DFT results

Boltzmann equation in the hybrid HSE06 run on Ba2Cu3O5 (barium copper oxide) (#65) (remark: without scattering by spins) finished: ratio of the best direction's lattice thermal conductivity to the worst's at 300 K by the Boltzmann equation in HSE06 = 2.14, lattice thermal conductivity in its worst direction at 300 K by the Boltzmann equation in HSE06 = 3.15 W/(m K), mean lattice thermal conductivity in HSE06 at 300 K = 4.99 W/(m K)
Boltzmann equation in the hybrid HSE06 run on CuCmO2 (#166), temperature: 300, grain: 50 (remark: without scattering by spins) finished: ratio of the best direction's lattice thermal conductivity to the worst's at 300 K by the Boltzmann equation in HSE06 = 1.10, mean lattice thermal conductivity in HSE06 at 300 K in grains of 50 nm = 4.6 W/(m K)
Boltzmann equation in the hybrid HSE06 run on Tl2VO3 (thallium vanadium oxide) (#62) (remark: without scattering by spins) finished: ratio of the best direction's lattice thermal conductivity to the worst's at 300 K by the Boltzmann equation in HSE06 = 2.68, lattice thermal conductivity in its worst direction at 300 K by the Boltzmann equation in HSE06 = 0.42 W/(m K), mean lattice thermal conductivity in HSE06 at 300 K = 0.67 W/(m K)
Boltzmann equation in the hybrid HSE06+D3 run on BeB2CN4 (Pmmn) (remark: relaxed again to a b axis 18% shorter than its try's) finished: ratio of the best direction's lattice thermal conductivity to the worst's at 300 K by the Boltzmann equation in HSE06 = 27.93, share of the lattice thermal conductivity that is tunnelling between modes at 300 K by the Boltzmann equation in HSE06 = 0.90 %, mean width of the phonons, as a share of their frequency, at 300 K by the Boltzmann equation in HSE06 = 0.65 %, lattice thermal conductivity in its worst direction at 300 K by the Boltzmann equation in HSE06 = 3.89 W/(m K), mean lattice thermal conductivity in HSE06 at 300 K = 72.7 W/(m K)